Relaxed structures from a DFT study of interstitial O at the threading mixed (a+c) dislocation in AlN (P63mc)

They can include metastable forms and reference structures, such as a clean host or a free molecule. Learned potentials proposed many of the starting structures, and made any amorphous part.

The defect in the dipole's cell (Al336N336O), relaxed in r2SCAN:
673
Lattice="18.421 -18.8895 1.8583 18.7425 18.8895 -2.6399 0 0 9.9566" pbc="T T T"
N 13.589 11.753 -1.654
N 16.737 11.728 -1.453
N 22.902 11.658 -1.547
Al 27.489 7.237 -1.419
N 19.847 11.695 -1.42
Al 25.942 9.857 -1.275
N 21.569 14.377 -1.277
N 15.366 14.485 -1.32
N 18.494 14.415 -1.232
Al 26.065 4.586 -1.058
Al 24.436 7.213 -1.088
Al 13.521 9.919 -1.115
Al 15.12 7.193 -0.985
Al 22.881 9.875 -1.002
Al 24.468 12.523 -1.021
N 17.307 17.149 -0.956
N 20.391 17.098 -0.97
Al 18.265 7.209 -0.879
Al 21.37 7.204 -0.912
Al 16.671 9.909 -0.925
Al 19.796 9.893 -0.886
Al 15.176 12.64 -0.901
Al 27.886 2.036 -0.789
Al 16.834 4.511 -0.793
Al 19.955 4.519 -0.771
Al 23.03 4.527 -0.85
Al 18.32 12.597 -0.78
Al 21.417 12.571 -0.819
Al 31.408 1.231 -0.675
Al 24.828 1.868 -0.687
Al 34.49 0.976 -0.643
Al 18.673 1.82 -0.58
Al 21.756 1.825 -0.61
Al 16.979 15.326 -0.579
Al 20.083 15.284 -0.568
Al 29.556 -0.473 -0.544
Al 26.613 -0.761 -0.399
N 31.866 4.667 -0.32
Al 18.902 18.007 -0.269
Al 28.697 -3.441 -0.104
Al 9.438 0.455 -0.071
Al 33.41 3.697 -0.104
N 7.097 4.42 -0.01
Al 6.551 0.78 0.056
Al 3.494 0.868 0.064
Al 27.199 -6.224 0.187
N 30.627 -4.325 0.184
Al 13.179 -3.684 0.233
N 28.98 4.643 0.313
N 8.84 7.108 0.314
Al 5.431 3.54 0.391
N 10.377 4.275 0.489
N 27.44 7.252 0.46
N 10.414 9.924 0.479
Al 30.422 -6.164 0.645
N 8.722 -4.667 0.631
Al 8.621 3.437 0.607
N 25.901 9.883 0.609
Al 11.771 -6.376 0.705
Al 30.546 3.866 0.717
Al 7.199 6.214 0.707
N 11.969 7.119 0.67
N 7.178 -7.275 0.788
N 26.05 4.563 0.822
N 24.415 7.214 0.799
N 13.535 9.93 0.799
N 32.635 -1.614 0.921
Al 29.018 6.401 0.873
N 15.132 7.186 0.927
N 22.855 9.89 0.89
N 24.417 12.562 0.866
Al 10.261 -9.022 0.97
Al 10.277 -3.878 0.999
N 13.677 4.412 0.972
N 23.039 4.512 1.042
N 18.273 7.205 1.024
N 21.366 7.202 0.983
Al 27.475 9.008 1.033
N 16.675 9.918 0.982
N 19.786 9.904 1.013
N 15.172 12.658 1.006
Al 32.239 -3.464 1.113
N 27.934 1.955 1.095
N 16.853 4.492 1.114
N 19.971 4.506 1.129
Al 10.365 6.129 1.055
N 18.298 12.617 1.121
N 21.381 12.598 1.077
Al 8.749 -6.416 1.2
N 5.827 -4.575 1.166
N 31.425 1.372 1.219
N 24.858 1.833 1.211
Al 11.942 8.974 1.221
N 29.547 -0.529 1.327
N 34.495 1.022 1.263
N 12.498 1.613 1.331
N 15.601 1.763 1.316
N 18.694 1.801 1.322
N 21.779 1.806 1.29
Al 25.983 6.35 1.298
N 20.028 15.32 1.332
N 16.927 15.352 1.324
Al 27.618 3.746 1.373
Al 13.558 6.258 1.431
Al 24.413 8.987 1.367
Al 13.54 11.765 1.405
N 7.794 -1.968 1.498
N 20.511 -0.905 1.525
N 23.585 -0.892 1.501
N 26.638 -0.818 1.489
Al 12.158 3.441 1.546
Al 22.929 6.309 1.539
Al 15.089 9.013 1.48
Al 22.917 11.653 1.542
N 4.726 -1.835 1.606
N 11.316 -1.331 1.632
N 14.347 -0.995 1.634
N 17.431 -0.918 1.566
Al 34.255 -0.815 1.613
Al 24.61 3.641 1.629
Al 16.719 6.31 1.606
Al 19.842 6.311 1.636
Al 18.232 9.008 1.593
Al 21.339 8.99 1.555
Al 16.709 11.719 1.618
N 18.852 18.047 1.629
N 22.324 -14.386 1.713
N 19.205 -14.341 1.725
Al 7.388 -3.75 1.728
N 19.236 -3.614 1.749
N 22.33 -3.614 1.725
Al 31.308 -0.535 1.74
Al 15.319 3.582 1.722
Al 21.545 3.614 1.747
Al 19.839 11.685 1.66
Al 15.283 14.448 1.718
N 25.452 -3.581 1.782
N 9.411 0.487 1.792
Al 18.449 3.613 1.776
N 33.387 3.776 1.767
Al 18.457 14.389 1.837
Al 21.551 14.356 1.806
Al 18.839 -17.982 1.947
N 16.15 -14.276 1.878
N 20.933 -11.686 1.872
N 24.083 -11.731 1.935
N 22.552 -9.017 1.935
N 20.939 -6.317 1.872
N 24.065 -6.317 1.909
N 16.171 -3.635 1.861
N 28.634 -3.464 1.88
N 6.559 0.819 1.946
Al 23.362 0.925 1.925
Al 26.463 1.012 1.862
Al 29.572 1.369 1.892
N 17.836 -11.648 1.968
N 19.432 -8.993 1.956
N 17.843 -6.31 1.958
Al 4.4 -3.644 1.983
Al 14.123 0.834 2.011
N 3.512 0.897 1.963
Al 17.191 0.898 1.99
Al 20.274 0.909 1.969
Al 33.035 1.993 2.025
N 16.344 -8.983 2.126
N 25.699 -9.019 2.065
N 27.222 -6.255 2.097
N 13.153 -3.759 2.099
Al 28.272 -1.642 2.125
Al 17.28 17.115 2.115
Al 20.362 17.072 2.105
Al 20.732 -15.297 2.214
N 14.769 -11.614 2.239
N 14.78 -6.344 2.181
Al 19.008 -1.802 2.204
Al 22.087 -1.796 2.173
Al 25.173 -1.751 2.174
Al 11.171 0.523 2.178
Al 17.662 -15.263 2.291
Al 15.941 -1.825 2.281
Al 9.484 -1.484 2.332
Al 6.343 -1.017 2.28
Al 3.242 -0.925 2.338
N 5.454 3.575 2.298
Al 19.375 -12.583 2.449
Al 22.476 -12.614 2.426
N 13.271 -8.977 2.442
Al 17.736 -4.508 2.449
Al 20.806 -4.506 2.371
Al 23.919 -4.493 2.385
Al 12.896 -1.97 2.394
Al 20.986 -9.902 2.511
Al 19.406 -7.201 2.521
Al 22.508 -7.208 2.491
N 30.425 -6.171 2.544
Al 27.11 -4.391 2.487
N 8.635 3.441 2.497
N 30.415 3.715 2.488
Al 16.319 -12.542 2.635
Al 17.902 -9.882 2.615
Al 24.109 -9.924 2.559
Al 25.651 -7.183 2.6
N 11.72 -6.345 2.584
N 7.228 6.232 2.617
N 11.729 -11.601 2.657
Al 16.346 -7.206 2.688
Al 14.718 -4.554 2.65
Al 8.19 1.597 2.652
Al 5.109 1.745 2.658
Al 2.026 1.8 2.66
Al 27.251 -9.938 2.763
N 10.149 -3.662 2.77
Al 31.962 4.606 2.795
N 28.959 6.369 2.753
Al 14.843 -9.86 2.873
N 10.21 -8.997 2.851
Al 28.801 -7.119 2.897
N 27.428 8.984 2.916
Al 13.296 -12.492 3.026
Al 13.3 -7.212 3.006
N 32.188 -3.454 3.014
N 10.42 6.131 2.978
N 8.694 -6.362 3.079
Al 11.707 -4.557 3.102
Al 30.46 -4.321 3.09
Al 7.101 4.381 3.053
N 11.976 8.967 3.138
N 27.52 3.677 3.237
N 25.93 6.319 3.184
Al 11.792 -9.858 3.258
N 13.585 6.245 3.341
N 24.376 8.971 3.255
N 13.558 11.795 3.314
Al 10.267 -7.25 3.446
N 12.141 3.451 3.439
Al 29.086 4.625 3.424
N 22.89 6.286 3.433
Al 8.811 7.097 3.375
N 15.105 9.017 3.389
N 22.901 11.658 3.431
N 34.215 -0.779 3.507
N 24.546 3.603 3.519
N 16.715 6.299 3.51
N 19.819 6.295 3.535
N 18.229 9.009 3.495
N 21.32 8.984 3.451
Al 10.385 9.924 3.547
N 16.722 11.739 3.526
N 7.287 -3.665 3.594
N 31.284 -0.546 3.615
N 15.298 3.562 3.628
N 21.499 3.584 3.645
Al 10.421 4.302 3.574
Al 27.488 7.24 3.559
N 19.842 11.696 3.558
N 15.319 14.501 3.639
Al 8.84 -4.626 3.749
N 18.415 3.589 3.679
Al 11.951 7.13 3.73
Al 25.941 9.858 3.703
N 18.484 14.416 3.741
N 21.566 14.377 3.701
N 18.853 -17.951 3.849
N 23.313 0.888 3.825
N 26.415 0.974 3.76
N 29.529 1.324 3.783
Al 7.225 -7.258 3.885
N 4.33 -3.598 3.874
N 14.096 0.799 3.907
N 17.155 0.865 3.889
N 20.23 0.876 3.869
N 33.02 2.041 3.905
Al 26.064 4.586 3.919
Al 24.435 7.213 3.89
Al 13.509 9.941 3.851
N 28.225 -1.676 4.04
Al 32.618 -1.676 3.979
Al 13.654 4.454 4.033
Al 15.116 7.2 3.991
Al 22.88 9.875 3.976
Al 24.467 12.523 3.957
N 20.387 17.099 4.007
N 17.298 17.153 4.019
N 20.748 -15.27 4.116
N 18.966 -1.836 4.102
N 22.046 -1.829 4.073
N 25.134 -1.789 4.072
N 11.152 0.554 4.053
Al 23.031 4.527 4.127
Al 18.264 7.212 4.099
Al 21.369 7.204 4.066
Al 16.666 9.916 4.051
Al 19.795 9.894 4.091
Al 15.156 12.653 4.074
N 17.667 -15.232 4.187
N 15.899 -1.864 4.177
N 9.426 -1.379 4.234
N 6.284 -0.963 4.183
N 3.185 -0.879 4.238
Al 27.887 2.038 4.191
Al 16.833 4.514 4.184
Al 19.955 4.52 4.207
Al 18.315 12.598 4.196
Al 21.415 12.571 4.159
N 19.374 -12.563 4.345
N 22.489 -12.592 4.329
Al 5.839 -4.597 4.264
N 17.692 -4.537 4.343
N 20.772 -4.53 4.27
N 23.893 -4.518 4.289
N 12.876 -2.024 4.273
Al 34.482 0.972 4.331
Al 31.399 1.231 4.298
Al 24.83 1.865 4.287
N 20.98 -9.894 4.411
N 19.38 -7.21 4.417
N 22.497 -7.217 4.396
N 27.079 -4.427 4.42
Al 29.554 -0.49 4.426
Al 12.499 1.678 4.402
Al 15.585 1.793 4.39
Al 18.673 1.82 4.398
Al 21.757 1.824 4.368
Al 16.981 15.332 4.391
Al 20.081 15.284 4.408
N 16.304 -12.517 4.521
N 17.881 -9.875 4.507
N 24.121 -9.919 4.467
N 25.659 -7.197 4.515
N 14.656 -4.59 4.534
Al 26.626 -0.779 4.541
N 8.139 1.66 4.543
Al 17.365 -17.045 4.572
N 16.303 -7.219 4.577
Al 7.74 -2.043 4.597
Al 17.414 -0.894 4.644
Al 20.49 -0.886 4.603
Al 23.563 -0.868 4.581
N 1.98 1.843 4.56
N 5.067 1.792 4.558
N 27.281 -9.946 4.681
Al 4.695 -1.867 4.684
Al 11.287 -1.212 4.727
Al 14.334 -0.953 4.71
N 31.879 4.68 4.66
Al 18.901 18.008 4.708
Al 19.244 -14.375 4.807
Al 22.345 -14.415 4.787
N 14.805 -9.864 4.759
N 28.832 -7.129 4.817
Al 19.222 -3.596 4.828
Al 22.306 -3.595 4.796
Al 25.418 -3.553 4.831
N 13.255 -12.502 4.904
N 13.243 -7.239 4.89
Al 20.93 -6.304 4.949
Al 16.17 -3.609 4.946
Al 9.438 0.455 4.907
Al 33.412 3.696 4.875
Al 16.211 -14.316 4.97
Al 20.948 -11.699 4.95
Al 24.078 -11.743 5.004
Al 19.443 -8.991 5.038
Al 22.546 -9.014 5.009
Al 17.848 -6.297 5.041
Al 24.044 -6.299 4.983
N 11.622 -4.637 4.969
N 30.294 -4.273 4.991
Al 28.585 -3.41 4.987
Al 6.55 0.779 5.035
Al 3.492 0.867 5.042
N 7.098 4.421 4.969
Al 17.872 -11.662 5.054
N 11.745 -9.878 5.139
Al 25.68 -9.017 5.128
Al 16.373 -8.981 5.215
Al 27.19 -6.225 5.157
Al 13.179 -3.683 5.211
Al 14.827 -11.633 5.331
N 10.209 -7.28 5.325
Al 14.802 -6.323 5.275
N 28.974 4.657 5.284
N 8.842 7.111 5.293
Al 5.431 3.54 5.369
N 27.439 7.257 5.439
Al 13.316 -8.988 5.537
N 10.377 4.275 5.468
N 10.421 9.936 5.466
Al 30.367 -6.109 5.568
N 8.722 -4.667 5.61
Al 8.621 3.437 5.586
N 11.97 7.119 5.648
N 25.901 9.885 5.588
Al 11.771 -6.376 5.683
Al 30.546 3.897 5.677
Al 7.2 6.215 5.686
Al 11.79 -11.626 5.754
N 7.177 -7.274 5.766
N 26.047 4.569 5.799
N 24.413 7.216 5.777
N 13.548 9.914 5.768
N 24.419 12.562 5.844
Al 10.26 -9.022 5.948
N 32.621 -1.583 5.898
N 13.677 4.411 5.95
Al 29.018 6.41 5.852
N 15.135 7.18 5.903
N 22.856 9.891 5.868
Al 10.277 -3.878 5.977
N 23.035 4.517 6.019
Al 10.366 6.129 6.033
N 18.273 7.204 6.002
N 21.365 7.203 5.961
Al 27.475 9.011 6.012
N 16.679 9.913 5.959
N 19.788 9.902 5.99
N 15.194 12.659 5.989
N 5.826 -4.575 6.144
N 27.932 1.972 6.075
N 16.853 4.491 6.091
N 19.969 4.506 6.107
N 18.308 12.617 6.099
N 21.385 12.597 6.055
Al 8.749 -6.416 6.178
Al 32.297 -3.389 6.154
N 34.497 1.028 6.237
N 31.429 1.367 6.195
N 24.843 1.849 6.183
Al 11.948 8.972 6.198
N 29.527 -0.512 6.302
N 12.497 1.613 6.31
N 15.6 1.762 6.294
N 18.693 1.801 6.299
N 21.775 1.808 6.268
Al 25.982 6.354 6.276
Al 24.413 8.988 6.345
N 20.045 15.321 6.308
N 16.98 15.358 6.295
N 26.586 -0.771 6.43
Al 27.619 3.761 6.35
Al 13.559 6.256 6.409
Al 13.578 11.722 6.384
N 17.321 -17.002 6.469
N 7.793 -1.968 6.476
N 17.428 -0.918 6.544
N 20.505 -0.903 6.503
N 23.57 -0.886 6.479
Al 12.158 3.441 6.525
Al 22.928 6.312 6.517
Al 15.098 9.001 6.458
Al 21.34 8.989 6.534
Al 22.92 11.653 6.52
N 4.725 -1.835 6.584
N 11.316 -1.331 6.61
N 14.346 -0.995 6.613
Al 34.258 -0.801 6.593
Al 24.605 3.651 6.607
Al 16.721 6.307 6.584
Al 19.842 6.31 6.614
Al 18.235 9.005 6.571
Al 16.726 11.709 6.597
Al 19.846 11.682 6.638
N 18.863 18.05 6.607
N 22.323 -14.386 6.691
N 19.205 -14.342 6.703
Al 7.387 -3.75 6.706
N 19.23 -3.613 6.728
N 22.311 -3.612 6.7
N 25.392 -3.576 6.739
Al 31.287 -0.518 6.73
Al 15.319 3.581 6.7
Al 21.543 3.616 6.725
N 33.387 3.775 6.747
Al 15.39 14.438 6.732
N 16.169 -3.635 6.839
N 9.411 0.487 6.77
Al 26.441 1.047 6.83
Al 18.448 3.613 6.754
Al 18.488 14.387 6.821
Al 21.561 14.355 6.785
Al 18.834 -17.983 6.924
N 16.151 -14.276 6.856
N 20.934 -11.687 6.851
N 24.083 -11.731 6.913
N 17.836 -11.648 6.946
N 19.432 -8.994 6.935
N 22.552 -9.019 6.914
N 17.843 -6.31 6.936
N 20.937 -6.317 6.851
N 24.063 -6.316 6.892
N 28.294 -3.324 6.871
N 6.558 0.819 6.924
N 3.511 0.897 6.941
Al 20.271 0.91 6.947
Al 23.356 0.931 6.903
Al 29.589 1.428 6.877
N 25.701 -9.022 7.04
Al 4.399 -3.644 6.96
Al 14.123 0.834 6.99
Al 17.19 0.898 6.968
Al 33.036 1.992 7.001
N 16.346 -8.982 7.104
N 27.221 -6.247 7.072
N 13.152 -3.759 7.077
Al 25.151 -1.741 7.148
Al 28.174 -1.463 7.141
Al 17.298 17.117 7.097
Al 20.371 17.072 7.084
Al 20.731 -15.298 7.192
N 14.772 -11.61 7.216
N 14.781 -6.343 7.159
Al 19.004 -1.802 7.182
Al 22.077 -1.794 7.151
Al 11.171 0.523 7.156
Al 17.661 -15.264 7.269
Al 15.94 -1.825 7.259
Al 9.484 -1.484 7.311
Al 6.342 -1.017 7.258
Al 3.241 -0.924 7.315
N 5.454 3.575 7.277
Al 19.375 -12.583 7.427
Al 22.476 -12.615 7.405
N 13.272 -8.975 7.42
Al 17.733 -4.508 7.428
Al 20.796 -4.506 7.35
Al 23.884 -4.49 7.366
Al 12.895 -1.97 7.373
N 30.408 3.703 7.444
Al 20.986 -9.903 7.489
Al 24.11 -9.925 7.538
Al 19.405 -7.201 7.5
Al 22.506 -7.211 7.471
N 30.505 -6.178 7.507
Al 26.936 -4.433 7.515
N 8.635 3.441 7.476
Al 16.32 -12.542 7.612
N 11.731 -11.597 7.635
Al 17.903 -9.882 7.593
Al 25.651 -7.196 7.579
N 11.72 -6.345 7.562
Al 14.717 -4.554 7.629
Al 8.19 1.597 7.63
Al 5.109 1.745 7.636
Al 2.026 1.801 7.638
N 7.229 6.233 7.595
Al 27.256 -9.933 7.743
Al 16.346 -7.206 7.667
N 10.15 -3.661 7.747
N 28.961 6.363 7.733
N 10.21 -8.996 7.829
Al 31.956 4.596 7.77
Al 14.844 -9.858 7.851
Al 28.837 -7.093 7.872
O 29.342 -3.565 7.9
N 27.429 8.983 7.895
Al 13.301 -12.483 8.006
Al 13.3 -7.211 7.984
N 32.342 -3.437 8.024
Al 7.101 4.381 8.031
N 10.421 6.131 7.956
N 8.694 -6.362 8.057
Al 11.707 -4.557 8.08
N 11.982 8.965 8.115
Al 11.793 -9.855 8.236
N 27.522 3.68 8.216
N 25.93 6.319 8.162
N 24.376 8.971 8.233
Al 30.802 -4.464 8.302
N 13.586 6.243 8.32
Al 10.268 -7.249 8.424
N 12.14 3.451 8.417
Al 29.091 4.618 8.408
N 22.89 6.287 8.411
Al 8.812 7.098 8.353
N 15.113 9.004 8.369
N 21.321 8.983 8.429
N 34.236 -0.77 8.486
N 24.545 3.606 8.498
N 16.717 6.295 8.489
N 19.82 6.293 8.514
N 18.234 9.005 8.473
Al 10.392 9.928 8.518
N 7.289 -3.664 8.572
N 31.292 -0.549 8.6
N 15.298 3.561 8.607
N 21.499 3.584 8.624
Al 10.421 4.302 8.552
Al 8.841 -4.625 8.727
N 26.406 0.984 8.734
N 18.416 3.587 8.658
Al 11.951 7.129 8.709
N 18.852 -17.95 8.826
N 20.23 0.875 8.848
N 23.312 0.891 8.805
N 29.544 1.343 8.767
Al 7.226 -7.257 8.864
N 4.336 -3.598 8.852
N 14.096 0.799 8.885
N 17.155 0.864 8.868
N 33.026 2.04 8.883
Al 32.65 -1.658 8.977
N 28.187 -1.582 9.023
N 11.152 0.554 9.031
Al 13.654 4.453 9.011
N 20.748 -15.27 9.095
N 18.966 -1.836 9.081
N 22.046 -1.829 9.052
N 25.136 -1.784 9.051
N 17.667 -15.231 9.165
Al 5.842 -4.597 9.242
N 20.775 -4.529 9.25
N 15.899 -1.865 9.155
N 9.427 -1.379 9.212
N 6.286 -0.962 9.161
N 3.19 -0.878 9.216
N 19.374 -12.563 9.324
N 22.49 -12.592 9.307
N 17.693 -4.537 9.322
N 23.903 -4.511 9.275
N 12.876 -2.025 9.251
N 20.981 -9.894 9.389
N 24.122 -9.918 9.446
N 19.381 -7.21 9.396
N 22.5 -7.216 9.374
N 27.075 -4.433 9.408
Al 12.499 1.678 9.38
Al 15.585 1.792 9.369
Al 17.366 -17.042 9.55
N 16.303 -12.518 9.499
N 17.881 -9.875 9.485
N 25.667 -7.198 9.492
N 14.656 -4.59 9.513
N 8.14 1.66 9.521
N 1.983 1.843 9.538
N 5.069 1.792 9.536
N 16.303 -7.219 9.556
Al 7.742 -2.043 9.575
Al 17.414 -0.894 9.622
Al 20.49 -0.886 9.582
Al 23.564 -0.868 9.559
N 14.804 -9.866 9.738
N 27.284 -9.942 9.66
Al 4.698 -1.867 9.662
Al 11.287 -1.212 9.705
Al 14.334 -0.953 9.689
Al 19.244 -14.374 9.786
Al 22.345 -14.415 9.765
N 28.861 -7.106 9.79
Al 19.223 -3.596 9.807
Al 22.311 -3.594 9.779
Al 25.435 -3.544 9.84
Al 16.21 -14.316 9.949
N 13.253 -12.508 9.884
Al 20.948 -11.698 9.929
N 13.243 -7.239 9.868
Al 20.932 -6.304 9.928
N 11.622 -4.637 9.948
Al 16.17 -3.609 9.925
Al 17.871 -11.663 10.033
Al 24.078 -11.742 9.982
Al 19.443 -8.991 10.016
Al 22.547 -9.013 9.988
Al 17.849 -6.298 10.02
Al 24.05 -6.298 9.96
N 11.745 -9.88 10.117
Al 25.681 -9.016 10.11
Al 16.372 -8.982 10.193
Al 14.825 -11.636 10.311
N 10.209 -7.281 10.304
Al 14.802 -6.324 10.254
Al 13.315 -8.989 10.515
Al 11.79 -11.628 10.734
N 17.326 -17 11.448
